formula	space group	method	result
Ca₃SrNb₂O₉	P3̄m1	GGA-PBEsol	CBM effective mass 0.73 m₀
ZnInF₆	R3̄	r2SCAN meta-GGA	formation enthalpy -2.29 eV per atom